PBE predicts that CsH$_{4}$BO$_{4}$ in I$\bar{4}$, #82 has an E$_{f}$ of -1.50 eV/atom. r2SCAN gives NaLaW$_{2}$O$_{8}$ in I4/m, #87 an E$_{f}$ of -2.69 eV/atom. r²SCAN+U predicts that Fe$_{3}$VO$_{6}$ in Pna2$_{1}$, #33 has an E$_{f}$ of -1.88 eV/atom. PBE gives VReRuGe in P4/nmm, #129 an E$_{f}$ of -0.22 eV/atom. r2SCAN predicts that CuNiO(PO$_{4}$) in C2/c, #15 has an E$_{f}$ of -1.55 eV/atom. HSE06 predicts that BaPb$_{3}$Cl$_{4}$F$_{4}$ in P4mm, #99 has an E$_{f}$ of -2.24 eV/atom. PBE predicts that ordered Na$_{2.5}$Li$_{0.5}$As in P$\bar{6}$m2, #187 has an E$_{f}$ of -0.46 eV/atom. r²SCAN+rVV10 predicts that α-SrMnO$_{3}$ in P6$_{3}$/mmc, #194 has an E$_{f}$ of -2.71 eV/atom. PBE predicts that AgO in Fm-3m has an E$_{f}$ of 0.06 eV/atom. In experiments on Ag2O2 (P21/c), the formation enthalpy is -5.8 kcal/mol, or -0.0629 eV/atom (298 K). r2SCAN predicts that LiMnCl$_{3}$ in R3c, #161 has an E$_{f}$ of -1.79 eV/atom. r2SCAN predicts that TlVO$_{3}$ in Pbcm, #57 has an E$_{f}$ of -2.10 eV/atom. r2SCAN gives HfCuAl in Cmcm, #63 an E$_{f}$ of -0.40 eV/atom. r²SCAN+rVV10 predicts that Y2C in Fd-3m has an E$_{f}$ of -0.41 eV/atom. r2SCAN predicts that Li$_{2}$NbReAl$_{2}$ in P4/nmm, #129 (ISPIN = 1) has an E$_{f}$ of -0.25 eV/atom. r2SCAN gives Ca$_{2}$FePt$_{7}$P$_{3}$ in I$\bar{4}$m2, #119 an E$_{f}$ of -0.88 eV/atom. HSE06 predicts that ilmenite-type CaSnO$_{3}$ has an E$_{f}$ of -2.30 eV/atom. r2SCAN gives BaAu7As in Pmmn an E$_{f}$ of -0.32 eV/atom. r²SCAN+U predicts that Zn$_{2}$FeO$_{3}$ in P2$_{1}$, #4 has an E$_{f}$ of -1.59 eV/atom. r²SCAN+rVV10 gives ordered Ba$_{0.5}$Sr$_{0.5}$HfO$_{3}$ in Pmma, #51 an E$_{f}$ of -3.71 eV/atom. r²SCAN+rVV10 gives Y$_{2}$BiO$_{3}$Br$_{3}$ in P2$_{1}$/m, #11 an E$_{f}$ of -2.62 eV/atom. r2SCAN predicts that KAu$_{2}$Zn$_{2}$ in P$\bar{3}$m1, #164 has an E$_{f}$ of -0.13 eV/atom. PBE gives Zr$_{2}$NbTl in Fm$\bar{3}$m, #225 an E$_{f}$ of 0.06 eV/atom. r2SCAN gives rhombohedral NaAsF6 in R-3 an E$_{f}$ of -2.58 eV/atom. r2SCAN predicts that Mn2P in Cmcm has an E$_{f}$ of -0.33 eV/atom.